Computed values

Task: estimate the DFT-PBEsol result for Co2CuAl [C2/c].
Answer: volume 11.3 Å^3/atom